Computed values

formula & system & functional & remark & ΔE_B(In 1s, initial state) with respect to the pristine-film In average [eV] & defect-induced initial-state shift in the In 1s binding energy of the same atom [eV] \\
\hline
In-Ga-Zn oxide (amorphous, 3:2:1 metal atomic ratio) & In atom (neighbours O at 2.06, 2.17, 2.22, 2.24 and 2.40 Å; H at 1.80 Å; nearest metal Ga at 3.20 Å; 1.8 Å from the defect) at an O vacancy holding one H (charge +1; as H on metal; the missing O was bonded to 2 In and 2 Ga; nearest metals In at 2.0 Å, Ga at 2.3 Å, In at 2.3 Å, Ga at 2.4 Å and In at 2.9 Å) & r²SCAN & not checked against measurements; a learned potential made the glass; without the cell's charged background, about 0.2 eV higher per unit of positive charge; with the core hole its sign may differ & 0.13 & 0.26 \\